RhW (Pmma), +2.4% biaxial strain in (010), no Poisson relaxation | optB88-vdW | density of states within about 0.2 eV of the Fermi energy: 0.787 states/eV per atom | Fermi velocity averaged over the Fermi surface: 4.998 10⁵ m/s
Pt₂Ge (I4/mmm) | HSE | density of states within about 0.2 eV of the Fermi energy: 0.213 states/eV per atom | Fermi velocity averaged over the Fermi surface: 12.65 10⁵ m/s
infinite-layer NiLaO₂, (001) in-plane biaxial strain of -0.8% | HSE | density of states within about 0.2 eV of the Fermi energy: 0.068 states/eV per atom | spin polarization near the Fermi level: 65.57 % | maximum site-projected spin moment: 1.007 μB
Pd₃Ta (Pmmn), lattice fixed to that of TaNi₃ | PBEsol+SOC | density of states within about 0.2 eV of the Fermi energy: 0.424 states/eV per atom